{"compound": "Hf₂ZrC₂", "space_group": "R3̄m", "method": "DFT-PBEsol", "DOS near E_F (about ±0.4 eV) [states/eV per atom]": 0.481}
{"compound": "ordered Sr₀.₂Ca₀.₈O(010) surface", "space_group": "C2/m", "system": "3.4 Å thick film", "method": "HISS", "calculated direct band gap [eV]": 3.940}
{"compound": "Pb₂ZrNbO₆", "space_group": "R3m", "system": "silver substituting for lead (Ag_Pb) (site 1 of 2), on 1 of 8 sublattice sites", "method": "DFT-r2SCAN", "remark": "doubtful", "substitution energy [eV]": -0.05}
{"compound": "Sc2SbS", "space_group": "R-3m", "system": "(11-20) surface, 9.5 Å film", "method": "DFT-r2SCAN", "DOS near E_F (about ±0.2 eV) [states/eV per atom]": 0.462}
{"compound": "Zr₄ZnO₂", "space_group": "P2₁/m", "system": "neutral zirconium vacancy (V_Zr) (16-fold site), 28-atom simulation cell", "method": "DFT-PBEsol", "DOS near E_F (about ±0.4 eV) [states/eV per atom]": 0.471}
{"compound": "HfSnS2Se2", "space_group": "C2", "method": "DFT-r2SCAN", "calculated widest band gap in the vicinity of the Fermi level [eV]": 0.300, "calculated energy gap between occupied and unoccupied states [eV]": 0.300}
{"compound": "YRuZn2", "space_group": "I4/mmm", "system": "neutral Zn vacancy, 32-atom cell", "method": "DFT-r2SCAN", "average outward breathing displacement of the defect's nearest neighbours [Å]": 0.003, "maximum host-atom displacement [Å]": 0.318}
{"compound": "CdZn₂S₃(100) surface", "space_group": "Imm2", "system": "3.9 Å thick film", "method": "DFT-HSE06", "γ_surf [J/m^2]": 0.34}
{"compound": "Pb₂CrReO₆", "space_group": "Fm3̄m", "method": "DFT-r2SCAN", "remark": "doubtful", "DOS near E_F (about ±0.4 eV) [states/eV per atom]": 0.232, "spin polarization P close to the Fermi level [%]": -99.54, "maximum site-projected spin moment [μ_B]": 2.596}
{"compound": "CuZnAs", "space_group": "P3̄m1", "method": "DFT-HSE06", "DOS near E_F (about ±0.2 eV) [states/eV per atom]": 0.190}
{"compound": "CrMnRh₄Al₂", "space_group": "P4/mmm", "system": "tungsten substituting for chromium (W_Cr), on 1 of 4 sublattice sites", "method": "DFT-PBEsol", "substitution energy [eV]": 0.25}
{"compound": "TaCu₂Al", "space_group": "P4mm", "method": "r2SCAN+D3(BJ)", "DOS near E_F (about ±0.4 eV) [states/eV per atom]": 0.357}
{"compound": "TiCo₃", "system": "film, in (0001) orientation,, ≈8 Å thick, Ti → Pt substitution at the outermost Ti sites", "method": "DFT (LDA)", "work function φ [eV]": 5.41}
{"compound": "3R-YCuO₂", "system": "niobium substituting for copper (Nb_Cu), x_Nb = 14.3%", "method": "DFT-HSE06", "net spin magnetic moment per cell [μ_B]": 2}
{"compound": "SrB2PtO6", "space_group": "R-3", "system": "Al substituting for B, 1 in 8", "method": "DFT-r2SCAN", "substitution energy [eV]": -0.42}
{"compound": "Cs₂CaCd₂S₄(010) surface", "space_group": "C2/m", "system": "4.2 Å thick film", "method": "MS1", "electron affinity (EA) [eV]": 2.22}
{"compound": "IrCo5", "space_group": "P-62m", "method": "DFT-r2SCAN", "ΔH_f [eV atom⁻¹]": -0.01}
{"compound": "Nb₂RhS₆", "system": "neutral sulfur vacancy (V_S) (site 1 of 3) in a sheet, 45-atom cell, chemical potentials of the pure elements", "method": "DFT-HSE06", "remark": "doubtful: it includes the strain energy of another functional's geometry", "ΔE_f [eV]": 1.54}
{"compound": "YPt₂Zn", "space_group": "P4/mmm", "system": "neutral platinum vacancy (V_Pt), 32-atom simulation cell", "method": "OFR2", "DOS near E_F (about ±0.4 eV) [states/eV per atom]": 0.287}
{"compound": "Li₄ZnN₂", "space_group": "R3̄m", "method": "mBEEF", "remark": "doubtful: it includes the strain energy of another functional's geometry", "ΔH_f [eV atom⁻¹]": -0.52}
{"compound": "Hf₂TiSSe₅", "space_group": "P1", "method": "HSE06+D3", "volume [A^3/atom]": 24.0}
{"compound": "ordered Cd₀.₅Zn₀.₅I₂", "space_group": "P4̄m2", "system": "neutral iodine vacancy (V_I) (next to 2 Zn), 24-atom simulation cell", "method": "HSE06+D3(BJ)", "calculated widest band gap in the vicinity of the Fermi level [eV]": 1.914, "calculated energy gap between occupied and unoccupied states [eV]": 0.000}
{"compound": "MgVO₃(010) surface", "space_group": "Cmcm", "system": "15.2 Å thick film", "method": "DFT-PBEsol", "electron affinity (EA) [eV]": 3.80}
{"compound": "Ir₅Au", "space_group": "P2/m", "method": "WC", "DOS near E_F (about ±0.4 eV) [states/eV per atom]": 1.236}
{"compound": "MgPt₇", "space_group": "Fm3̄m", "system": "palladium substituting for platinum (Pd_Pt) (next to 12 Pt), on 1 of 28 sublattice sites", "method": "DFT-HSE06", "substitution energy [eV]": 0.06}
{"compound": "Cd₃Hg₂Se₂Te₃", "space_group": "Cm", "method": "DFT-HSE06", "volume [A^3/atom]": 32.8}
{"compound": "CaHf5Al2N2", "space_group": "P1", "system": "close pair", "method": "optB88-vdW", "remark": "doubtful: it includes the strain energy of another functional's geometry", "energy change ΔE on forming the pair from isolated defects [eV]": -0.106}
{"compound": "Ga₄Al₅InP₄Sb₆", "space_group": "Cm", "method": "evGW0@r2SCAN", "calculated bandgap energy [eV]": 0.85}
{"compound": "BaBiO₃", "space_group": "R3", "system": "neutral oxygen vacancy (V_O) (site 2 of 2), 30-atom cell, chemical potentials of the pure elements", "method": "DFT-r2SCAN", "remark": "doubtful: it includes the strain energy of another functional's geometry", "ΔE_f [eV]": 1.31}
{"compound": "Rh2Pd13", "space_group": "P-1", "system": "(001) surface, 7.6 Å film", "method": "DFT-r2SCAN", "remark": "doubtful", "net spin moment [Bohr magnetons per atom]": 0.58}
{"compound": "SrScP", "space_group": "P4/nmm", "method": "DFT (LDA)", "DOS near E_F (about ±0.4 eV) [states/eV per atom]": 0.947}
{"compound": "ZrSn₃S₇Se", "space_group": "Pm", "system": "nanosheet, 2-layer slab", "method": "HSE06+D3", "electron affinity (EA) [eV]": 5.61}